Computed values

## TiMo3 (No. 225), (1 1 0) slab, t_film = 11.0 Å
HSE06 hybrid DFT results
remark: doubtful: it includes the strain energy of another functional's geometry
surface energy: 2.8 J/m²

## Mo12RhPb3 (No. 202)
MACE-MPA-0 (machine-learned potential) results
volume: 17 Å³ per atom